According to ωB97M-V without VV10//ωB97X-D3(BJ), gaseous HfI(NMe2)3 (name: tris(dimethylamido)iodohafnium) has a permanent dipole moment (PDM) of 3.45 D.
According to PBE0-D3(BJ), gaseous TiEt (remark: a ground state's spin is unsure) has a dipole moment of the molecule, μ of 1.61 D, a HOMO level of -4.56 eV, a computed frontier orbital energy gap of 3.04 eV, a zero-point vibrational correction of 162.7 kJ mol⁻¹, a standard absolute molar entropy, 298 K of 309 J/(mol K) and an ω of the strongest IR band (harmonic) of 3010 cm^-1.
At the ωB97M-V without VV10//ωB97X-D3(BJ) level, gaseous In(EtCp)Me (name: (ethylcyclopentadienyl)(methyl)indium) shows a permanent dipole moment (PDM) of 0.87 D.
At the ωB97M-V without VV10//ωB97X-D3(BJ) level, gaseous ZrFCl2 (name: dichlorofluorozirconium) shows a permanent dipole moment (PDM) of 0.26 D.
At the ωB97M-V without VV10//ωB97X-D3(BJ) level, gaseous MeCH=NH (name: ethanimine) shows a permanent dipole moment (PDM) of 2.09 D and an orientationally averaged static electronic polarizability of 5.29 Å3.
According to scalar-relativistic r2SCAN, an isolated neutral I–Cs atom pair (lowest state found, positive when the dipole vector (− to +) points toward Cs) has a μ(R = 2.4 Å) of 5.68 D, a μ(R = 2.6 Å) of 7.07 D and a μ(R = 2.8 Å) of 8.35 D.
At the PBE0-D3(BJ) level, gaseous SiH3(hfac) (hfac: hexafluoroacetylacetonato) shows a dipole moment of the molecule, μ of 0.81 D, a HOMO level of -8.46 eV, a computed frontier orbital energy gap of 5.50 eV, a zero-point vibrational correction of 244.7 kJ mol⁻¹, a standard absolute molar entropy, 298 K of 498 J/(mol K) and an ω of the strongest IR band (harmonic) of 1243 cm^-1.
At the PBE0-D3(BJ) level, gaseous [V(vinyl)4]2 (remark: a ground state's spin is unsure; a species has a lower, rearranged form) shows a dipole moment of the molecule, μ of 1.12 D, a HOMO level of -5.94 eV, a computed frontier orbital energy gap of 3.06 eV, a zero-point vibrational correction of 873.5 kJ mol⁻¹, a standard absolute molar entropy, 298 K of 722 J/(mol K) and an ω of the strongest IR band (harmonic) of 497 cm^-1.
At the PBE0-D3(BJ) level, gaseous Al(C2H5)2I shows a static dipole moment of 2.23 D, a HOMO energy of -7.20 eV, a computed HOMO-LUMO gap (E_LUMO − E_HOMO) of 6.22 eV, a vibrational energy at 0 K of 341.5 kJ mol⁻¹ and a S⦵ at 298 K of 420 J/(mol K).
At the ωB97X-D3(BJ) level, gaseous SiBr3CH3 shows an electric dipole magnitude of 1.94 D.
At the scalar-relativistic r2SCAN level, an isolated pair of neutral Fe and Ga atoms (lowest electronic state found, positive if the Ga end is positive) shows a μ(R = 0.6 Å) of -1.47 D, a μ(R = 0.7 Å) of -1.87 D, a μ(R = 0.8 Å) of -1.53 D, a μ(R = 0.9 Å) of -0.70 D, a μ(R = 1 Å) of -0.35 D and a μ(R = 1.1 Å) of -0.91 D.
At the PBE0-D3(BJ) level, gaseous GaCl2(hmds) (hmds: bis(trimethylsilyl)amido) shows a dipole moment of the molecule, μ of 2.91 D, a HOMO level of -7.33 eV, a computed frontier orbital energy gap of 6.21 eV, a zero-point vibrational correction of 607.4 kJ mol⁻¹, a standard absolute molar entropy, 298 K of 622 J/(mol K) and an ω of the strongest IR band (harmonic) of 964 cm^-1.
At the scalar-relativistic r2SCAN level, an isolated pair of neutral In and Ba atoms (lowest electronic state found, positive if the Ba end is positive) shows a μ(R = 0.8 Å) of -1.23 D, a μ(R = 0.9 Å) of 0.58 D, a μ(R = 1 Å) of 2.37 D, a μ(R = 1.1 Å) of 4.08 D, a μ(R = 1.2 Å) of 5.39 D and a μ(R = 1.3 Å) of 6.33 D.
According to PBE0-D3(BJ), gaseous Li(OtBu) has a dipole moment of the molecule, μ of 5.51 D, a HOMO level of -5.86 eV, a computed frontier orbital energy gap of 4.82 eV, a zero-point vibrational correction of 329.5 kJ mol⁻¹, a standard absolute molar entropy, 298 K of 337 J/(mol K) and an ω of the strongest IR band (harmonic) of 1291 cm^-1.
At the ωB97M-V without VV10//ωB97X-D3(BJ) level, gaseous BrCl (name: bromine monochloride) shows a permanent dipole moment (PDM) of 0.53 D.
At the PBE0-D3(BJ) level, gaseous TaI2 (remark: a ground state's spin is unsure) shows a dipole moment of the molecule, μ of 0.00 D, a HOMO level of -5.99 eV, a computed frontier orbital energy gap of 3.08 eV, a zero-point vibrational correction of 2.6 kJ mol⁻¹, a standard absolute molar entropy, 298 K of 338 J/(mol K) and an ω of the strongest IR band (harmonic) of 230 cm^-1.